DFT results

At the PBEsol ΔSCF on r2SCAN geometries level, B on Ga's site next to a vacancy of Ga in zinc-blende GaAs (space group F-43m) (charge -3, atom: As with 1 B at 2.13 Å and 2 Ga at 2.45 to 2.46 Å, 2.1 Å from the defect) (remark: such values missed their lab check; one k-point can split like atoms by about 0.3 eV) shows an As 3d core-level shift relative to the perfect crystal of -1.11 eV.